Calculated properties

formula; symmetry; case; method; remark; result
trigonal Co2 Nb3 Ru1 Si3; P3m1; -; DFT (PBEsol); -; DOS within ~0.2 eV of E_F 0.723 states/eV per atom
rhombohedral Al3 Se2; R-3m; -; SevenNet-0 (machine-learned potential); doubtful: it relaxed to a cell whose proportions differ from the given one's by over 8%; volume 19.3 Å3/atom
orthorhombic Co1 Mn2 Si3; Cmmm; +4.5% axial strain in the [100] direction; OFR2; -; net magnetic moment μ 0.00 μB/atom
rhombohedral C4 Hf5 N1; R-3m; -; HSE06 hybrid DFT; -; DOS within ~0.2 eV of E_F 0.118 states/eV per atom
Hf3Pt2NiSi3; Imm2; -; HSE06 hybrid DFT; -; theoretical band-gap energy 1.20 eV
AgRuNi2C; P4/mmm; on the lattice of MgRuNi2C; HSE06 hybrid DFT; doubtful; net magnetic moment μ 0.24 μB/atom
B7N5P2; R3m; -; SevenNet-0 (machine-learned potential); -; "elastic stiffness coefficient c44 117.1 GPa; VRH Poisson's ratio 0.224; Vickers hardness H_V from an empirical formula 20.67 GPa; polycrystalline longitudinal elastic wave velocity v_l 10.85 km/s; v_t (polycrystal) 6.468 km/s; Debye temperature from elastic constants 1088 K"
tetragonal Cs1 O4 Os1 Rb1; I-4; -; DFT-LDA; -; average electron effective mass 2.53 mₑ
Ag2BrI; -; sheet; DFT (PBEsol); doubtful; valence band maximum below the vacuum level 5.94 eV
cubic Bi2 Cd1 Sn1; Fm-3m; -; DFT (PBEsol); -; heat of formation 0.08 eV per atom
trigonal Cd1 Se1 Te2 Zn2; P3m1; +1.5% axial strain in the [11-20] direction; r2SCAN meta-GGA; -; "E_strain 0.932 meV per atom; uniaxial stress (+ tensile, − compressive) 0.774 GPa"
Si4SO7; R3; -; BEEF-vdW; doubtful: it includes the strain energy of another functional's geometry; heat of formation -1.82 eV per atom
monoclinic Sb1 Se2; C2/m; C2/m starting geometry; r2SCAN+D3(BJ); -; volume 27.3 Å3/atom
Ag8Cu; C2/m; +3% biaxial strain in the (100) plane; PET-OMat-S (machine-learned potential); -; volume 17.7 Å3/atom
monoclinic Fe1 Nb1 Ti3; C2/m; at a pressure of 6 GPa; r2SCAN meta-GGA; -; "a 15.54 Å; length of lattice vector b 2.963 Å; lattice constant c 6.654 Å; ρ_calc 6.495 g/cm^3; average distance from each atom to its closest neighbor 2.570 Å; shortest center-to-vertex distance in the Fe coordination polyhedron 2.500 Å"
D019 Fe3Ga; -; +3% equibiaxial strain in (0001); DFT (PBEsol); doubtful; E_strain 21.17 meV per atom
NbMo7; P4/mmm; +3.6% shear strain between [100] and [001]; r2SCAN meta-GGA; -; "average distance from each atom to its closest neighbor 2.696 Å; shortest center-to-vertex distance in the Nb coordination polyhedron 2.708 Å; longest Nb bond length in the first coordination shell 2.803 Å"
trigonal Pt1 S3 Se3 Sn2; P3m1; -; MACE-MPA-0+D3(BJ) (machine-learned potential); -; lowest zone-center optical phonon frequency (negative if imaginary) 21.01 cm⁻¹
tetragonal Eu1 Ge3 Pd1; I4mm; -; LDA (VWN); -; highest spin moment of any atom 6.685 μ_B
orthorhombic Al1 Pd2 Pt1; Fmmm; -; EAM (force field); doubtful; "Voigt–Reuss–Hill shear modulus 54.36 GPa; Hill-averaged Young's modulus 149.6 GPa; VRH Poisson's ratio 0.376; polycrystalline longitudinal elastic wave velocity v_l 4.755 km/s; v_t (polycrystal) 2.118 km/s; Debye temperature from elastic constants 289.1 K"
orthorhombic Pt1 Ru1 W2; Pmmm; -; DFT (PBEsol); -; volume 14.8 Å3/atom
rhombohedral Ni1 Pd3 Sb6 Sn2; R-3; +0.5% equibiaxial strain in (10-10); PBEsol+DMFT; -; "largest persistent d-electron local moment in the paramagnet 0.023 μ_B; maximum equal-time d-shell moment 0.996 μ_B; quasiparticle mass enhancement 1/Z 1.018"
orthorhombic F; Cmce; -; HSE06+D3; -; theoretical band-gap energy 6.55 eV
triclinic Hg2 S1 Se2 Te2 Zn3; P1; ordering with P1 symmetry, 54% of pairs unlike; r2SCAN meta-GGA; doubtful: it includes the strain energy of another functional's geometry; relative energy taking the Cm atomic ordering with 46% unlike-species pairs as zero 1.300 meV per atom